Computed values

formula & symmetry & theory & volume [Å³ per atom] \\
\hline
Y2RuZn3 & P63/mmc & r2SCAN meta-GGA & 18 \\